When Ba2InGaBi2 (space group Pm) is calculated with LAK (remark: doubtful: it includes the strain energy of another functional's geometry), the energy of mixing from BaGaBi and BaInBi in the P3m1 structure is 7.314 meV/atom.